{"compound": "(100) CaCo2P2 surface", "space_group": "I4/mmm", "system": "film 7.6 angstroms in thickness", "method": "DFT (PBEsol)", "WF [eV]": 4.16}